Relaxed structures from a DFT study of H2O adsorbed on Ru(0001) precovered with 2.0 CH2CHCHCH2 per nm²

They can include metastable forms and reference structures, such as a clean host or a free molecule. Learned potentials proposed many of the starting structures, and made any amorphous part.

A slab (C8H14ORu64), relaxed in rev-vdW-DF2 with the first 32 atoms held:
87
Lattice="10.8425 0 0 -5.4212 9.3898 0 0 0 22.5" pbc="T T F"
Ru 0 1.565 6
Ru 2.711 1.565 6
Ru 5.421 1.565 6
Ru 8.132 1.565 6
Ru -1.355 3.912 6
Ru 1.355 3.912 6
Ru 4.066 3.912 6
Ru 6.777 3.912 6
Ru -2.711 6.26 6
Ru 0 6.26 6
Ru 2.711 6.26 6
Ru 5.421 6.26 6
Ru -4.066 8.607 6
Ru -1.355 8.607 6
Ru 1.355 8.607 6
Ru 4.066 8.607 6
Ru 1.355 0.783 8.138
Ru 4.066 0.783 8.138
Ru 6.777 0.783 8.138
Ru 9.487 0.783 8.138
Ru 0 3.13 8.138
Ru 2.711 3.13 8.138
Ru 5.421 3.13 8.138
Ru 8.132 3.13 8.138
Ru -1.355 5.477 8.138
Ru 1.355 5.477 8.138
Ru 4.066 5.477 8.138
Ru 6.777 5.477 8.138
Ru -2.711 7.825 8.138
Ru 0 7.825 8.138
Ru 2.711 7.825 8.138
Ru 5.421 7.825 8.138
Ru 8.138 1.573 10.227
Ru 0.007 6.268 10.228
Ru 5.419 1.55 10.261
Ru 0.001 1.555 10.287
Ru 2.711 1.562 10.256
Ru -1.348 3.921 10.28
Ru 1.359 3.913 10.278
Ru 4.072 3.905 10.269
Ru 6.772 3.905 10.281
Ru -2.713 6.246 10.26
Ru 2.711 6.254 10.284
Ru 5.424 6.255 10.263
Ru -4.057 8.602 10.27
Ru -1.359 8.601 10.281
Ru 1.364 8.614 10.267
Ru 4.066 8.607 10.274
Ru 1.341 0.79 12.313
Ru 4.039 0.791 12.317
Ru 9.49 0.752 12.335
Ru 0.013 3.121 12.343
Ru 2.693 3.128 12.309
Ru 8.136 3.133 12.32
Ru 1.376 5.479 12.334
Ru 4.038 5.498 12.318
Ru 6.756 5.481 12.316
Ru 0.019 7.826 12.327
Ru 2.734 7.811 12.32
Ru 5.381 7.828 12.314
Ru 6.774 0.78 12.394
Ru 5.374 3.165 12.445
Ru -1.369 5.487 12.381
Ru -2.757 7.858 12.443
C 7.875 1.661 14.143
C -0.263 6.348 14.137
H 8.09 2.771 14.295
H -0.064 7.46 14.293
C 6.53 1.234 14.491
C 5.414 2.177 14.51
C -1.602 5.904 14.483
C -2.726 6.84 14.502
H 8.701 1.079 14.592
C 5.526 3.601 14.587
H 0.578 5.788 14.586
C -2.625 8.264 14.591
H 0.21 2.066 14.708
O 0.132 3.047 14.717
H 1.072 3.344 14.671
H 4.445 1.741 14.79
H 7.148 6.396 14.774
H 6.485 4.04 14.882
H -1.673 8.71 14.895
H 4.658 4.153 14.957
H -1.706 4.973 15.049
H -3.501 8.8 14.964
H 6.412 0.311 15.068

A slab (C8H14ORu64), relaxed in rev-vdW-DF2 with the first 32 atoms held:
87
Lattice="10.8425 0 0 -5.4212 9.3898 0 0 0 22.5" pbc="T T F"
Ru 0 1.565 6
Ru 2.711 1.565 6
Ru 5.421 1.565 6
Ru 8.132 1.565 6
Ru -1.355 3.912 6
Ru 1.355 3.912 6
Ru 4.066 3.912 6
Ru 6.777 3.912 6
Ru -2.711 6.26 6
Ru 0 6.26 6
Ru 2.711 6.26 6
Ru 5.421 6.26 6
Ru -4.066 8.607 6
Ru -1.355 8.607 6
Ru 1.355 8.607 6
Ru 4.066 8.607 6
Ru 1.355 0.783 8.138
Ru 4.066 0.783 8.138
Ru 6.777 0.783 8.138
Ru 9.487 0.783 8.138
Ru 0 3.13 8.138
Ru 2.711 3.13 8.138
Ru 5.421 3.13 8.138
Ru 8.132 3.13 8.138
Ru -1.355 5.477 8.138
Ru 1.355 5.477 8.138
Ru 4.066 5.477 8.138
Ru 6.777 5.477 8.138
Ru -2.711 7.825 8.138
Ru 0 7.825 8.138
Ru 2.711 7.825 8.138
Ru 5.421 7.825 8.138
Ru 4.076 3.896 10.249
Ru 5.423 1.546 10.278
Ru 0.015 1.556 10.284
Ru 2.713 1.559 10.273
Ru 8.139 1.568 10.27
Ru -1.354 3.913 10.28
Ru 1.373 3.912 10.272
Ru 6.786 3.905 10.253
Ru 0.004 6.245 10.273
Ru -2.704 6.253 10.275
Ru 2.707 6.259 10.263
Ru 5.431 6.257 10.263
Ru -4.06 8.609 10.272
Ru -1.357 8.619 10.26
Ru 1.365 8.607 10.263
Ru 4.078 8.603 10.267
Ru 1.362 0.767 12.329
Ru 4.041 0.809 12.345
Ru 9.496 0.763 12.324
Ru 2.693 3.118 12.348
Ru 5.441 3.119 12.317
Ru 8.148 3.133 12.313
Ru 1.382 5.448 12.343
Ru -1.359 5.461 12.345
Ru 2.752 7.842 12.308
Ru 5.426 7.869 12.32
Ru 6.811 0.792 12.394
Ru -0.008 3.117 12.351
Ru 4.06 5.502 12.36
Ru 6.787 5.47 12.384
Ru -2.718 7.82 12.352
Ru 0.02 7.793 12.374
C 2.762 4.633 14.165
C -1.312 7.183 14.158
H 5.27 3.559 14.342
C 5.287 4.689 14.306
C -0.013 9.343 14.322
H 4.429 0.512 14.38
H 2.778 3.521 14.383
H -2.274 7.743 14.374
C 4.012 5.323 14.488
C 6.563 5.325 14.542
C -0.094 7.917 14.492
C 6.604 0.72 14.567
H 1.855 5.051 14.642
H -1.375 6.168 14.597
H 0.362 2.082 14.738
H -1.004 2.813 14.715
O -0.034 2.984 14.711
H 7.444 0.176 15.015
H 6.47 1.723 14.983
H 7.35 4.684 14.954
H 3.975 6.272 15.032
H 6.519 6.318 15.007
H 0.7 7.413 15.053

A slab (C8H14ORu64), relaxed in rev-vdW-DF2 with the first 32 atoms held:
87
Lattice="10.8425 0 0 -5.4212 9.3898 0 0 0 22.5" pbc="T T F"
Ru 0 1.565 6
Ru 2.711 1.565 6
Ru 5.421 1.565 6
Ru 8.132 1.565 6
Ru -1.355 3.912 6
Ru 1.355 3.912 6
Ru 4.066 3.912 6
Ru 6.777 3.912 6
Ru -2.711 6.26 6
Ru 0 6.26 6
Ru 2.711 6.26 6
Ru 5.421 6.26 6
Ru -4.066 8.607 6
Ru -1.355 8.607 6
Ru 1.355 8.607 6
Ru 4.066 8.607 6
Ru 1.355 0.783 8.138
Ru 4.066 0.783 8.138
Ru 6.777 0.783 8.138
Ru 9.487 0.783 8.138
Ru 0 3.13 8.138
Ru 2.711 3.13 8.138
Ru 5.421 3.13 8.138
Ru 8.132 3.13 8.138
Ru -1.355 5.477 8.138
Ru 1.355 5.477 8.138
Ru 4.066 5.477 8.138
Ru 6.777 5.477 8.138
Ru -2.711 7.825 8.138
Ru 0 7.825 8.138
Ru 2.711 7.825 8.138
Ru 5.421 7.825 8.138
Ru 8.136 1.552 10.224
Ru 6.793 3.918 10.249
Ru 0.002 1.558 10.28
Ru 2.72 1.569 10.258
Ru 5.424 1.568 10.272
Ru -1.353 3.91 10.281
Ru 1.362 3.903 10.286
Ru 4.079 3.909 10.273
Ru 0.003 6.249 10.251
Ru -2.703 6.256 10.276
Ru 2.707 6.26 10.271
Ru 5.429 6.263 10.263
Ru -4.059 8.606 10.277
Ru -1.357 8.611 10.273
Ru 1.354 8.597 10.271
Ru 4.071 8.606 10.287
Ru 1.374 0.779 12.321
Ru 4.043 0.807 12.316
Ru 6.777 0.789 12.316
Ru 9.504 0.772 12.336
Ru 0.02 3.123 12.344
Ru 2.714 3.133 12.313
Ru 1.392 5.443 12.341
Ru -1.374 5.494 12.342
Ru 4.073 5.481 12.3
Ru 6.747 5.501 12.328
Ru 5.441 7.834 12.325
Ru 8.13 3.143 12.369
Ru 5.388 3.152 12.435
Ru -2.733 7.82 12.35
Ru 2.739 7.816 12.386
Ru -0.025 7.853 12.382
C 7.98 1.73 14.119
C -1.168 6.971 14.174
H 7.09 1.044 14.295
H 1.323 5.854 14.316
C 1.354 6.991 14.279
H -1.166 5.853 14.373
H 8.885 1.251 14.544
C 7.761 3.122 14.476
C 6.418 3.685 14.489
C 0.088 7.643 14.496
C 2.644 7.577 14.548
C 5.203 2.942 14.606
H -2.067 7.421 14.633
H 0.464 2.046 14.68
O 0.188 2.992 14.722
H 1.046 3.474 14.712
H 6.37 4.761 14.724
H 5.25 1.9 14.937
H 3.426 6.891 14.888
H 4.325 3.481 14.973
H 8.548 3.65 15.021
H 2.649 8.533 15.084
H 0.064 8.564 15.087

A slab (C8H14ORu64), relaxed in rev-vdW-DF2 with the first 32 atoms held:
87
Lattice="10.8425 0 0 -5.4212 9.3898 0 0 0 22.5" pbc="T T F"
Ru 0 1.565 6
Ru 2.711 1.565 6
Ru 5.421 1.565 6
Ru 8.132 1.565 6
Ru -1.355 3.912 6
Ru 1.355 3.912 6
Ru 4.066 3.912 6
Ru 6.777 3.912 6
Ru -2.711 6.26 6
Ru 0 6.26 6
Ru 2.711 6.26 6
Ru 5.421 6.26 6
Ru -4.066 8.607 6
Ru -1.355 8.607 6
Ru 1.355 8.607 6
Ru 4.066 8.607 6
Ru 1.355 0.783 8.138
Ru 4.066 0.783 8.138
Ru 6.777 0.783 8.138
Ru 9.487 0.783 8.138
Ru 0 3.13 8.138
Ru 2.711 3.13 8.138
Ru 5.421 3.13 8.138
Ru 8.132 3.13 8.138
Ru -1.355 5.477 8.138
Ru 1.355 5.477 8.138
Ru 4.066 5.477 8.138
Ru 6.777 5.477 8.138
Ru -2.711 7.825 8.138
Ru 0 7.825 8.138
Ru 2.711 7.825 8.138
Ru 5.421 7.825 8.138
Ru 4.073 3.893 10.248
Ru 0.01 1.555 10.283
Ru 2.707 1.557 10.265
Ru 5.424 1.554 10.277
Ru 8.141 1.563 10.271
Ru -1.352 3.92 10.278
Ru 1.372 3.912 10.271
Ru 6.783 3.908 10.263
Ru -2.704 6.248 10.277
Ru 0.007 6.243 10.28
Ru 2.709 6.26 10.266
Ru 5.429 6.256 10.26
Ru -4.058 8.606 10.275
Ru -1.345 8.596 10.259
Ru 1.358 8.607 10.267
Ru 4.074 8.606 10.257
Ru 9.501 0.76 12.322
Ru 2.691 3.148 12.335
Ru 5.449 3.129 12.323
Ru 8.148 3.128 12.313
Ru -1.338 5.469 12.326
Ru -2.728 7.824 12.349
Ru 0.025 7.783 12.341
Ru 2.743 7.846 12.305
Ru 5.39 7.857 12.316
Ru 1.34 0.751 12.351
Ru 4.051 0.799 12.376
Ru 6.809 0.789 12.389
Ru -0.014 3.134 12.352
Ru 1.35 5.474 12.351
Ru 4.055 5.5 12.366
Ru 6.801 5.485 12.385
C 2.81 4.618 14.16
C -2.557 9.3 14.174
H 5.341 3.539 14.337
C 5.338 4.67 14.298
H -0.047 8.193 14.333
C -0.031 9.328 14.288
H 2.793 3.503 14.37
H -2.551 8.183 14.376
C 4.12 0.585 14.491
C 4.06 5.297 14.492
H 1.967 0.357 14.643
C 6.665 0.558 14.556
H 1.906 5.062 14.619
C 6.604 5.319 14.55
H -0.629 2.3 14.733
O -0.071 3.11 14.719
H -0.716 3.852 14.756
H 2.041 9.289 14.914
H 7.402 4.685 14.95
H 4.022 6.239 15.046
H 6.548 6.304 15.029
H 4.094 1.506 15.084
H 6.641 1.529 15.064
